Compound & Symmetry & System & Method & Remark & Result \\
\hline
wurtzite AlN & P63mc & Mg on Al's site next to a vacancy of Al, net spin 2 μB at charge +2 and 1 μB at charge +1, in a metastable form at charge +1 & r2SCAN & the same atoms are lower as another defect; one charge is never the lowest (negative U) & generalised configuration coordinate offset ΔQ between the +2 and +1 charge states 1.10 amu^½ Å; max. atomic displacement, +2/+1 0.12 Å \\
rearranged form of bare β-Si3N4(0001) & - & one impact of a neutral 50 eV Ar atom, incident at 75° from the normal, on a line that passes 1.55 Å from N 0.5 Å below the top and 1.64 Å from Si 0.9 Å below the top, slab at 0 K, at the moment of the greatest force on the projectile & r²SCAN+rVV10 on r²SCAN geometries & not checked against measurements; one trajectory, not a mean & potential energy relative to the slab at rest and the projectile at infinity 4.93 eV \\
AlRu & Pm3̄m & Sb atom occupying an Al lattice site & optB86b-vdW on r²SCAN geometries & not checked against measurements & dissolution energy of Sb with elemental bulk Sb and Al as reference states 1.06 eV \\
4H-SiC & - & complex of antisite Si on the C sublattice and antisite Si on the C sublattice, 4H polytype, charge +1, spin 1/2, on the hexagonal site of C and the hexagonal site of C, about Cs symmetry, nucleus: Si with 4 Si at 2.17 to 2.22 Å, part of the defect and with the most spin, mean of 2 alike & r²SCAN on HSE06 geometries & - & ∫(ρ↑ − ρ↓) dV over the atom's Voronoi cell 0.164 electrons \\
Nb2N & P-31m & Ti on Nb's site & PBEsol on r²SCAN geometries & not checked against measurements & dissolution energy of Ti with elemental bulk Ti and Nb as reference states -0.73 eV \\
polar Pca2₁ phase of HfO₂ with 6.25 cat.% La and 6.25 cat.% V & - & stress-free, one quasi-random Hf28La2V2O64 cell & PBEsol & linear only in small fields & average clamped static dielectric constant 29.0; static relative permittivity ε_r along the long axis a at constant strain 26.4; constant-strain static dielectric constant, b-axis component 29.4; ε_cc(0) at fixed strain, c being the polar axis 31.3 \\
HfZrO4 & Pc & Al on Zr's site next to Y on Hf's site, polar orthorhombic phase, Hf and Zr in alternate (001) planes, charge 0, atom: O with 1 O at 1.51 Å, 1 Al at 2.08 Å, 1 Zr at 2.18 Å and 1 Y at 2.39 Å, 2.1 Å from the defect & r²SCAN ΔSCF & such values missed their lab check; less sure, as charge may have moved towards the hole & O 1s core-level shift relative to the same site in the perfect crystal 2.67 eV; O 1s core-level shift with respect to the site-averaged pristine bulk value 2.45 eV; final-state contribution to the O 1s core-level shift relative to the same site in the perfect crystal 0.19 eV \\
ferroelectric orthorhombic HfO₂ & - & W atom occupying a Hf lattice site, charge -2, spin 1, about C1 symmetry, nucleus: O with 3 Hf at 2.02 to 2.76 Å and 1 W at 2.09 Å, 2.09 Å from the atom with the most spin & PBEsol on HSE06 geometries & this charge is never the stable one; the electron may be partly the host's own & a_iso(¹⁷O) 1.70 MHz; anisotropic part b of the ¹⁷O hyperfine interaction (A∥ = a_iso + 2b) 2.36 MHz; ¹⁷O quadrupole coupling constant -2.55 MHz; ∫(ρ↑ − ρ↓) dV over the atom's Voronoi cell 0.077 electrons \\